r²SCAN run on hexagonal Bi2Ge3O9 (space group P6_3/m, No. 176) finished: highest mode slope = 4.5 cm-1/GPa, highest mode Gruneisen parameter = 0.25, least Gruneisen parameter of modes from 50 cm-1 = -1.6, bulk modulus = 50 GPa